Computed values

formula & method & energy depth of the first captured electron [eV] & first-electron optical trap depth [eV] & binding energy Eb [eV] \\
\hline
isolated Sn center in HfO₂:Sn for Δμ(O) = −3 eV & r²SCAN (Freysoldt) & 0.402 & 1.54 & 0.000 \\